DFT results

(110) O32Pd23Sr8Ta surface [No. 44] by r2SCAN => surface energy 1.46 J/m2
(100) Bi2O5Ti surface [No. 36] by r2SCAN+rVV10 => surface energy 0.89 J/m2
Sn2NbAsP6O24 [R3], (2-1-13) surface by r2SCAN (remark: may be polar) => surface energy 1.29 J/m2
(11-20) O14SnTi3Y4 surface [No. 166] by r2SCAN => surface energy 1.37 J/m2
(10-10) Hf5NSi3 surface [No. 193] by PBEsol => surface energy 2.29 J/m2
SrFe2(P2O7)2 [P-1], (10-1) surface by r2SCAN (remark: may be polar) => surface energy 1.00 J/m2
MnP4 [Cc], (131) surface, no spin by r2SCAN (remark: may be polar) => surface energy 1.21 J/m2
(110) Ti3P-type Nb3Si surface [No. 86] by r2SCAN+rVV10 => surface energy 2.47 J/m2
(112) LaSSe surface [No. 14] by r2SCAN => surface energy 0.59 J/m2
Sc6Cu2O [P21/c], (10-1) surface by r2SCAN => surface energy 1.59 J/m2
(201) GeSiZr3 surface [No. 65] by r2SCAN => surface energy 2.05 J/m2
(131) AgLaSi2 surface [No. 63] by PBEsol => surface energy 1.10 J/m2
(40-3) Mo5Nb5Si6 surface [No. 8] by r2SCAN => surface energy 2.61 J/m2
(113) In3MnRh4 surface [No. 123] by r2SCAN+rVV10 => surface energy 2.05 J/m2
(114) Mg3MnTe4 surface [No. 115] by r2SCAN+rVV10 => surface energy 0.48 J/m2
(110) In2NZr3 surface [No. 213] by r2SCAN => surface energy 1.33 J/m2